β-Si$_{3}$N$_{4}$(0001) functionalized with NH$_{2}$ at 6.0/nm² and NH at 6.0/nm², band of the wag of NH2 bonded to Hf and Si (mixed with the twist of NH2 bonded to Hf and Si; the highest in wavenumber of 4 such; one mode per cell) at the reacting site after the step N-H* + HfI4 → N-HfI3* + HI, 1.5 nm² supercell by r²SCAN+rVV10 (remark: such values missed their lab check in r2SCAN+rVV10; the product may have lower forms) → ω$_{harm}$ 1078 cm⁻¹
tetragonal PTO, vanadium at the Ti position by DD-RSH-CAM (remark: this method missed its lab check) → maximum stable charge state 1 e, lowest stable charge state -1 e